{"compound": "yttrium scandium zinc carbide YSc2ZnC", "space_group": "P4/mmm", "method": "r²SCAN", "remark": "metallic, and in good metals electrons carry most of the heat", "Pugh's ratio B/G": 1.37, "longitudinal wave speed cL [km/s]": 6.45, "shear sound velocity [km/s]": 3.92, "average sound velocity [km/s]": 4.33, "TD [K]": 476, "minimal lattice thermal conductivity (k_min) [W/(m K)]": 1.1}
{"compound": "intermetallic Mg4HfAg5", "space_group": "P4/mmm", "method": "r²SCAN", "remark": "metallic, and in good metals electrons carry most of the heat", "Pugh's ratio B/G": 2.51, "longitudinal wave speed cL [km/s]": 4.03, "shear sound velocity [km/s]": 2.06, "average sound velocity [km/s]": 2.30, "TD [K]": 260, "minimal lattice thermal conductivity (k_min) [W/(m K)]": 0.65}
{"compound": "BaCuMg2S4", "space_group": "Cmcm", "method": "r²SCAN", "remark": "metallic, and in good metals electrons carry most of the heat", "Pugh's ratio B/G": 2.35, "longitudinal wave speed cL [km/s]": 5.13, "shear sound velocity [km/s]": 2.68, "average sound velocity [km/s]": 2.99, "TD [K]": 325, "minimal lattice thermal conductivity (k_min) [W/(m K)]": 0.77}
{"compound": "rhenium silicide Re4Si7", "space_group": "Cm", "method": "r²SCAN", "Pugh's ratio B/G": 1.30, "longitudinal wave speed cL [km/s]": 6.82, "shear sound velocity [km/s]": 4.20, "average sound velocity [km/s]": 4.64, "TD [K]": 577, "minimal lattice thermal conductivity (k_min) [W/(m K)]": 1.5}
{"compound": "lanthanum gallium iodide La3GaI3", "space_group": "I4_132", "method": "r²SCAN+rVV10", "remark": "metallic, and in good metals electrons carry most of the heat", "Pugh's ratio B/G": 1.75, "longitudinal wave speed cL [km/s]": 3.17, "shear sound velocity [km/s]": 1.81, "average sound velocity [km/s]": 2.01, "TD [K]": 180, "minimal lattice thermal conductivity (k_min) [W/(m K)]": 0.34}
{"compound": "chromium iridium telluride CrIrTe4", "space_group": "C2/m", "method": "r²SCAN+rVV10", "remark": "metallic, and in good metals electrons carry most of the heat", "Pugh's ratio B/G": 2.71, "longitudinal wave speed cL [km/s]": 2.96, "shear sound velocity [km/s]": 1.47, "average sound velocity [km/s]": 1.65, "TD [K]": 168, "minimal lattice thermal conductivity (k_min) [W/(m K)]": 0.38}
{"compound": "intermetallic SrNiZnGa", "space_group": "R3m", "method": "r²SCAN", "remark": "metallic, and in good metals electrons carry most of the heat", "Pugh's ratio B/G": 2.20, "longitudinal wave speed cL [km/s]": 4.22, "shear sound velocity [km/s]": 2.24, "average sound velocity [km/s]": 2.51, "TD [K]": 271, "minimal lattice thermal conductivity (k_min) [W/(m K)]": 0.64}
{"compound": "intermetallic Zr4TiCu", "space_group": "P4/mmm", "method": "r²SCAN", "remark": "metallic, and in good metals electrons carry most of the heat", "Pugh's ratio B/G": 2.87, "longitudinal wave speed cL [km/s]": 4.71, "shear sound velocity [km/s]": 2.30, "average sound velocity [km/s]": 2.58, "TD [K]": 281, "minimal lattice thermal conductivity (k_min) [W/(m K)]": 0.69}
{"compound": "Sc4Ir2Al", "space_group": "R-3m", "method": "r²SCAN", "remark": "metallic, and in good metals electrons carry most of the heat", "Pugh's ratio B/G": 3.25, "longitudinal wave speed cL [km/s]": 4.79, "shear sound velocity [km/s]": 2.24, "average sound velocity [km/s]": 2.52, "TD [K]": 280, "minimal lattice thermal conductivity (k_min) [W/(m K)]": 0.72}
{"compound": "ZrAl2", "space_group": "P63/mmc", "method": "r²SCAN", "Pugh's ratio B/G": 1.23, "longitudinal wave speed cL [km/s]": 7.45, "shear sound velocity [km/s]": 4.66, "average sound velocity [km/s]": 5.13, "TD [K]": 587, "minimal lattice thermal conductivity (k_min) [W/(m K)]": 1.4}
{"compound": "Ba5Nd8Mn4O21", "space_group": "I4/m", "method": "r²SCAN+U", "Pugh's ratio B/G": 2.16, "longitudinal wave speed cL [km/s]": 5.30, "shear sound velocity [km/s]": 2.83, "average sound velocity [km/s]": 3.17, "TD [K]": 375, "minimal lattice thermal conductivity (k_min) [W/(m K)]": 0.97}
{"compound": "manganese tin oxide Mn3SnO8", "space_group": "P6_3mc", "method": "r²SCAN+U", "Pugh's ratio B/G": 1.90, "longitudinal wave speed cL [km/s]": 6.88, "shear sound velocity [km/s]": 3.83, "average sound velocity [km/s]": 4.26, "TD [K]": 571, "minimal lattice thermal conductivity (k_min) [W/(m K)]": 1.6}
{"compound": "ScF3", "space_group": "P6/mmm", "method": "r²SCAN", "Pugh's ratio B/G": 1.97, "longitudinal wave speed cL [km/s]": 7.14, "shear sound velocity [km/s]": 3.93, "average sound velocity [km/s]": 4.38, "TD [K]": 499, "minimal lattice thermal conductivity (k_min) [W/(m K)]": 1.2}
{"compound": "Dy2RhSi3", "space_group": "P63/mmc", "method": "r²SCAN", "remark": "metallic, and in good metals electrons carry most of the heat", "Pugh's ratio B/G": 1.48, "longitudinal wave speed cL [km/s]": 5.39, "shear sound velocity [km/s]": 3.22, "average sound velocity [km/s]": 3.56, "TD [K]": 398, "minimal lattice thermal conductivity (k_min) [W/(m K)]": 0.93}
{"compound": "intermetallic MgTaPt6", "space_group": "P4/mmm", "method": "r²SCAN", "remark": "metallic, and in good metals electrons carry most of the heat", "Pugh's ratio B/G": 2.29, "longitudinal wave speed cL [km/s]": 4.50, "shear sound velocity [km/s]": 2.36, "average sound velocity [km/s]": 2.64, "TD [K]": 317, "minimal lattice thermal conductivity (k_min) [W/(m K)]": 0.83}
{"compound": "KSeCN", "space_group": "P2_1/c", "method": "r²SCAN+rVV10", "Pugh's ratio B/G": 2.27, "longitudinal wave speed cL [km/s]": 2.91, "shear sound velocity [km/s]": 1.53, "average sound velocity [km/s]": 1.72, "TD [K]": 179, "minimal lattice thermal conductivity (k_min) [W/(m K)]": 0.41}